DFT results

With optB88-vdW//rev-vdW-DF2, we obtain for O(ads) on Ir(211) predosed with O to 3.7 atoms per nm² (1.09 nm² cell) (remark: the same calculation in rev-vdW-DF2 missed its lab check on clean surfaces) a ΔE_form (ref. H₂O(g) and H₂(g)) of 0.79 eV and an E_ads − E_ads(clean surface), positive if weaker of 1.05 eV.

Calculations on SiF_ads on rhodium (111) with optB88-vdW//rev-vdW-DF2 (remark: the same calculation in rev-vdW-DF2 missed its lab check) yield a formation energy relative to HF(g), SiH₄(g) and H₂(g) of -3.08 eV.

With optB88-vdW//rev-vdW-DF2, we obtain for BN(CH₃)₂_ads on molybdenum (321) (remark: the same calculation in rev-vdW-DF2 missed its lab check) a ΔEf [BH₃(g)/NH₃(g)/CH₄(g)/H₂(g) reference] of -1.30 eV.

With HSE06 (relaxed in HSE06), we obtain for one extra H2O molecule (intact or dissociated into two OH groups) in a-InGaZnO₄ (cooling rate 3 K/ps) (at a site beside a void where it rests at charge 0 as two hydroxyls, with O bonded to Zn at 2.17 Å, In at 2.21 Å, Ga at 2.31 Å, and O bonded to Ga at 1.99 Å, In at 2.15 Å, Fermi level at the conduction band minimum, against water vapour) (remark: a learned potential made the glass; not checked against measurements, and a related check on crystals missed; without dispersion; one site in one model) a formation energy in charge state 0 of -0.80 eV.

Calculations on NH2 adsorbed on Ru(0001) precovered with 9.8 CH per nm² (1.02 nm² cell) with RPBE//rev-vdW-DF2 (remark: the same calculation in rev-vdW-DF2 missed its lab check on clean surfaces) yield a ΔE_form (ref. NH₃(g) and H₂(g)) of -0.02 eV and an E_ads − E_ads(clean surface), positive if weaker of 0.16 eV.

With DD-PBE0, we obtain for Cl on O's site in amorphous In-Ga-Zn oxide (In:Ga:Zn = 4:1:1) (at an O site originally bonded to Zn at 1.96 Å, In at 2.09 Å, In at 2.14 Å, In at 2.20 Å, Fermi level at the conduction band minimum, against ½Cl2 and ½O2) (remark: a learned potential made the glass; not checked against measurements; one site in one model; includes a lasting rearrangement of the glass) a formation energy in charge state +1 of 1.94 eV.

Calculations on fluorine interstitial (F_i) in a-In-Ga-Zn-O with In:Ga:Zn = 5:1:6 (at a site where it rests at charge -1 as a fluoride ion, with F bonded to Zn at 1.95 Å, Zn at 2.10 Å, Zn at 2.32 Å, Fermi level at the conduction band minimum, against ½F2) with DD-PBE0 (remark: a learned potential made the glass; not checked against measurements; one site in one model) yield a formation energy in charge state -1 of -3.27 eV.

Calculations on CH₂CHCH adspecies on the Si termination of NiSi₂(111) with r2SCAN+rVV10//rev-vdW-DF2 (remark: the same calculation in rev-vdW-DF2 missed its lab check) yield a ΔE_form (ref. CH₄(g) and H₂(g)) of 2.93 eV.